At the LAK level, Mo substituting for V in TaVC (space group P-3m1) (1 in 8) (remark: doubtful: it includes the strain energy of another functional's geometry) shows a substitution energy of 0.39 eV.
At the PET-OMAD-S+D3(BJ) (machine-learned potential) level, Cl substituting for S (site 7 of 7) in Sn4S7Se (space group P3m1) (1 in 21) shows a substitution energy of -0.43 eV.
At the PBE+D3(BJ) level, a Si-on-Al substitution in ordered In$_{0.5}$Al$_{0.5}$Sb (space group P3m1) (1-in-9 doping, with -1.2% equibiaxial strain parallel to (0001)) (remark: doubtful: it includes the strain energy of another functional's geometry) shows a substitution energy of 1.28 eV.
At the SevenNet-0 (machine-learned potential) level, a Se-on-Te substitution in WZrS$_{2}$Te$_{2}$ (space group P-6m2) (substituted fraction x = 1/8) (remark: doubtful: it includes the strain energy of another functional's geometry) shows a substitution energy of -0.56 eV.